Computed values

r2SCAN run on La,Gd-codoped polar orthorhombic (Pca2_1) Hf0.5Zr0.5O2 with La on 6.25% and Gd on 6.25% of the cation sites and compensating vacancies on 3.12% of the O sites, σ = 0, Hf14Zr14La2Gd2O62 SQS (one configuration), monodomain, direction 1 = longest axis, direction 3 = +P defined from the fluorite structure (remark: not checked against measurements) finished: e33 = -0.83 C m⁻², e31 = -0.74 C m⁻², e32 = -1.05 C m⁻², e15 = 0.08 C m⁻², e24 = 0.67 C m⁻²
PBEsol run on wurtzite ZnO doped with 8.33% Cd on the cation sites, (0001) layer biaxially strained by -2%, one quasi-random Zn44Cd4O48 structure, one polar domain (remark: not checked against measurements; the gap is narrow, which makes responses unsure) finished: e33 = 1.06 C m⁻², e31 = -0.81 C m⁻², e15 = -0.59 C m⁻², e31,f = -1.32 C m⁻²
r2SCAN run on polar orthorhombic (Pca21) HfO2 with N on 3.12% of the anion sites and compensating vacancies on 1.56% of the O sites, 0% biaxially strained single-domain (001) film, Hf32O61N2 cell, axes 1 and 3 along the long axis and the fluorite-referenced polarization, respectively (remark: not checked against measurements) finished: e33 = -0.98 C m⁻², e31 = -1.56 C m⁻², e32 = -1.28 C m⁻², e15 = -0.22 C m⁻², e24 = 0.61 C m⁻²
r2SCAN run on wurtzite AlN with In on 8.33% of the cation sites and Gd on 8.33% of the cation sites, stress-free, one quasi-random Al40In4Gd4N48 cell, single domain (remark: not checked against measurements) finished: e33 = 1.43 C m⁻², e31 = -0.58 C m⁻², e15 = -0.36 C m⁻², e31,f = -1.05 C m⁻²
LDA run on Lu-doped polar orthorhombic HfO2 (Pca2₁) with Lu on 6.25% of cation sites and charge-compensating vacancies on 1.56% of O sites, ε_biax = +2%, (111) film, one Hf30Lu2O63 SQS, monodomain, axes: 1 long, 3 along P (P = 0 in fluorite) (remark: not checked against measurements) finished: e33 = -1.15 C m⁻², e31 = -1.57 C m⁻², e32 = -1.38 C m⁻², e15 = -0.20 C m⁻², e24 = 0.75 C m⁻²
HSE06 run on Ga- and P-codoped o-Hf0.5Zr0.5O2 (Pca2₁), Ga at 6.25% and P at 6.25% of the cation sublattice, σ = 0, Hf14Zr14Ga2P2O64 SQS (one configuration), monodomain, direction 1 = longest axis, direction 3 = +P defined from the fluorite structure (remark: not checked against measurements; functionals disagree widely) finished: e33 = -0.83 C m⁻²
PBEsol run on Sc-doped polar orthorhombic HfO2 (Pca2₁) with Sc on 12.5% of cation sites and charge-compensating vacancies on 3.12% of O sites, ε_biax = 0%, (001) film, one Hf28Sc4O62 SQS, monodomain, axes: 1 long, 3 along P (P = 0 in fluorite) (remark: not checked against measurements) finished: e33 = -0.87 C m⁻², e31 = -0.74 C m⁻², e32 = -0.96 C m⁻², e15 = -0.04 C m⁻², e24 = 0.61 C m⁻²
r2SCAN run on polar orthorhombic (Pca21) HfO2 with Ca on 3.12% of the cation sites, compensating vacancies on 1.56% of the O sites and uncompensated vacancies on 1.56% of the O sites, stress-free, one quasi-random Hf31CaO62 cell, single domain, axis 1 the long one and 3 along the polarization as counted from fluorite (remark: not checked against measurements) finished: e33 = -1.24 C m⁻², e31 = -1.48 C m⁻², e32 = -1.34 C m⁻², e15 = -0.23 C m⁻², e24 = 0.61 C m⁻²
LDA run on polar orthorhombic (Pca21) Hf0.5Zr0.5O2 with Se on 1.56% of the anion sites, stress-free, one quasi-random Hf16Zr16O63Se cell, single domain, axis 1 the long one and 3 along the polarization as counted from fluorite (remark: not checked against measurements) finished: e33 = -1.49 C m⁻², e31 = -1.17 C m⁻², e32 = -1.34 C m⁻², e15 = -0.08 C m⁻², e24 = 0.69 C m⁻²
r2SCAN run on polar orthorhombic (Pca21) Hf0.25Zr0.75O2 with Gd on 6.25% of the cation sites and compensating vacancies on 1.56% of the O sites, stress-free, one quasi-random Zr23Hf7Gd2O63 cell, single domain, axis 1 the long one and 3 along the polarization as counted from fluorite (remark: not checked against measurements) finished: e33 = -1.38 C m⁻², e31 = -1.63 C m⁻², e32 = -1.73 C m⁻², e15 = -0.25 C m⁻², e24 = 0.66 C m⁻²
LDA run on wurtzite-structure GaN containing 8.33 at.% lithium and 16.7 at.% zirconium relative to total cations, σ = 0, monodomain, single SQS configuration, Ga36Zr8Li4N48 (remark: not checked against measurements) finished: e33 = 1.94 C m⁻², e31 = -0.46 C m⁻², e15 = -0.34 C m⁻², e31,f = -1.32 C m⁻²
r²SCAN+rVV10 run on Ca- and Ta-codoped o-Hf0.5Zr0.5O2 (Pca2₁), Ca at 3.12% and Ta at 6.25% of the cation sublattice, σ = 0, Zr15Hf14Ta2CaO64 SQS (one configuration), monodomain, direction 1 = longest axis, direction 3 = +P defined from the fluorite structure (remark: not checked against measurements) finished: e33 = -1.47 C m⁻², e31 = -1.66 C m⁻², e32 = -1.63 C m⁻², e15 = -0.22 C m⁻², e24 = 0.73 C m⁻²
r²SCAN+rVV10 run on wurtzite ZnS doped with 8.33% Ca on the cation sites, σ = 0, monodomain, single SQS configuration, Zn44Ca4S48 (remark: not checked against measurements) finished: e33 = 0.60 C m⁻², e31 = -0.22 C m⁻², e15 = -0.14 C m⁻², e31,f = -0.49 C m⁻²
PBEsol run on polar orthorhombic (Pca21) HfO2 with La on 12.5% of the cation sites, Si on 6.25% of the cation sites and compensating vacancies on 3.12% of the O sites, stress-free, one quasi-random Hf26La4Si2O62 cell, single domain, axis 1 the long one and 3 along the polarization as counted from fluorite (remark: not checked against measurements) finished: e33 = -0.53 C m⁻², e31 = -0.36 C m⁻², e32 = -0.41 C m⁻², e15 = 0.51 C m⁻², e24 = 1.35 C m⁻²
LDA run on wurtzite-structure GaN containing 12.5 at.% beryllium and 12.5 at.% germanium relative to total cations, σ = 0, monodomain, single SQS configuration, Ga36Be6Ge6N48 (remark: not checked against measurements) finished: e33 = 0.70 C m⁻², e31 = -0.41 C m⁻², e15 = -0.28 C m⁻², e31,f = -0.58 C m⁻²
PBEsol run on polar orthorhombic (Pca21) Hf0.5Zr0.5O2 with S on 1.56% of the anion sites, stress-free, one quasi-random Hf16Zr16O63S cell, single domain, axis 1 the long one and 3 along the polarization as counted from fluorite (remark: not checked against measurements) finished: e33 = -1.48 C m⁻², e31 = -1.51 C m⁻², e32 = -1.59 C m⁻², e15 = -0.24 C m⁻², e24 = 0.76 C m⁻²